First-principles data

[r2SCAN] baddeleyite-type HfO2, P_O center, O site surrounded by 3 Hf atoms averaging 2.08 Å away, m_tot(q = +7) = 0 μB, m_tot(q = +6) = 1 μB (remark: it has rearranged away from the named sites; one charge is never the lowest (negative U); an unsure charge correction): mass-weighted structural difference ΔQ = (Σ m_i ΔR_i²)^½ between charge states +7 and +6 = 3.80 amu^½ Å, largest shift in atomic position between the relaxed +7 and +6 charge states = 0.51 angstrom
[HSE06] diamond cubic Si (space group Fd-3m), N on Si's site next to a vacancy of Si, net spin 0 μB at charge +1 and 1 μB at charge 0: mass-weighted structural difference ΔQ = (Σ m_i ΔR_i²)^½ between charge states +1 and 0 = 1.90 amu^½ Å, largest shift in atomic position between the relaxed +1 and 0 charge states = 0.19 angstrom
[DD-r²SCAN] alpha-quartz SiO2 (space group P3_221), Be_Si center, total spin moment of 0 μB in the 0 charge state and 1 μB in the -1 charge state (remark: the spin is unsure): mass-weighted structural difference ΔQ = (Σ m_i ΔR_i²)^½ between charge states 0 and -1 = 10.27 amu^½ Å, largest shift in atomic position between the relaxed 0 and -1 charge states = 1.14 angstrom
[r2SCAN] β-Si3N4 (space group P6_3/m), As_Si center, spin-polarized, total moment 1 μB at charge state 0 and 0 μB at charge state -1, not the lowest-energy structure but a metastable one at charge state -1 (remark: one charge is never the lowest (negative U)): mass-weighted structural difference ΔQ = (Σ m_i ΔR_i²)^½ between charge states 0 and -1 = 3.31 amu^½ Å, largest shift in atomic position between the relaxed 0 and -1 charge states = 0.61 angstrom
[HSE06] 4H-SiC (space group P6_3mc), B_C center, quasi-cubic C site, spin moment 1 μB in charge state 0 and 0 μB in charge state -1: mass-weighted structural difference ΔQ = (Σ m_i ΔR_i²)^½ between charge states 0 and -1 = 0.77 amu^½ Å, largest shift in atomic position between the relaxed 0 and -1 charge states = 0.07 angstrom